r²SCAN run on ScNiPtZn (F-43m) finished: interband ε2 (3 eV) = 10, interband ε2 (5 eV) = 9.3
r2SCAN+rVV10 run on PdSbSe₄ (C2/m, monoclinic) finished: interband ε2 (3 eV) = 13, interband ε2 (5 eV) = 8.5
r²SCAN run on BaSn₄ (I4/mmm, tetragonal) finished: interband ε2 (3 eV) = 12, interband ε2 (5 eV) = 5.2
r²SCAN run on PtAu₂Zn₈ (C2/m, monoclinic) finished: interband ε2 (3 eV) = 12, interband ε2 (5 eV) = 4.1
r²SCAN run on SrAg₂ZnIn (Imm2, orthorhombic) finished: interband ε2 (3 eV) = 4.3, interband ε2 (5 eV) = 4.3
r²SCAN run on CaMg₂Pd (Cmcm, orthorhombic) finished: interband ε2 (0.5 eV) = 73, interband ε2 (0.75 eV) = 46, interband ε2 (1 eV) = 29, interband ε2 (1.25 eV) = 23, interband ε2 (1.5 eV) = 13, interband ε2 (2 eV) = 6.2
r²SCAN run on TiTc4Al (Cmmm) finished: interband ε2 (0.5 eV) = 48, interband ε2 (0.75 eV) = 38, interband ε2 (1 eV) = 35, interband ε2 (1.25 eV) = 30, interband ε2 (1.5 eV) = 30, interband ε2 (2 eV) = 38
r²SCAN run on γ-brass Au₅Zn₈ finished: interband ε2 (3 eV) = 14, interband ε2 (5 eV) = 3.4
r²SCAN run on YNiZn (P-62m) finished: interband ε2 (0.5 eV) = 110, interband ε2 (0.75 eV) = 53, interband ε2 (1 eV) = 31, interband ε2 (1.25 eV) = 31, interband ε2 (1.5 eV) = 20, interband ε2 (2 eV) = 16
r²SCAN run on LuPt₂Si₂ (I4/mmm, tetragonal) finished: interband ε2 (0.5 eV) = 36, interband ε2 (0.75 eV) = 39, interband ε2 (1 eV) = 28, interband ε2 (1.25 eV) = 23, interband ε2 (1.5 eV) = 19, interband ε2 (2 eV) = 13
r²SCAN run on Sc₃Ir₂Ga₃ (P6̄2m, hexagonal) finished: interband ε2 (3 eV) = 13, interband ε2 (5 eV) = 8.4
r²SCAN run on La2Zn2Al (Cmmm) finished: interband ε2 (0.5 eV) = 46, interband ε2 (0.75 eV) = 41, interband ε2 (1 eV) = 33, interband ε2 (1.25 eV) = 27, interband ε2 (1.5 eV) = 27, interband ε2 (2 eV) = 20